Formula; Space group; System; Theory; Remark; Result
AlPt3; Pm-3m; on the lattice of FePt3; DFT-LDA; without LO-TO splitting; highest zone-center phonon 237 cm-1
CdHgZnTe3; Cc, monoclinic; -; Stillinger-Weber (force field); -; "transverse speed of sound in a polycrystal 1.643 km/s; elastic Debye temperature 172.9 K"